Compound & Case & Method & Remark & Gallium-71 quadrupolar coupling C_Q [MHz] \\
\hline
amorphous gallium-zinc oxide (5:1 Ga:Zn) & Ga atom (bonded to 4 O; to 5 O without the defect; 2.39 Å from the defect) at an O vacancy holding one H (charge +1; as H on metal; the missing O was bonded to 3 Ga; nearest metals Ga at 1.8 Å, Ga at 2.2 Å, Ga at 2.4 Å, Ga at 3.3 Å and Ga at 3.5 Å) & HSE06 on r2SCAN geometries & such values missed their lab check; a learned potential made the glass & 39.4 \\